Calculated properties

1. single Ir_Mo defect on a site 4.0 Å under the stepped (321) surface of Mo: rev-vdW-DF2 height of Ir above the clean surface's top atoms -3.98 Å, displacement of Ir from the lattice site 0.04 Å, distance from Ir to the nearest Mo 2.71 Å, Bader charge of Ir -1.20 e, largest displacement of a host atom 0.07 Å
2. Al-terminated Al₃Ta(110) slab with Ir substituted at one Al site 5.3 Å below the surface: rev-vdW-DF2 height of Ir above the clean surface's top atoms -5.37 Å, displacement of Ir from the lattice site 0.03 Å, distance from Ir to the nearest Al 2.63 Å, distance from Ir to the nearest Ta 2.89 Å, Bader charge of Ir -3.07 e, largest displacement of a host atom 0.14 Å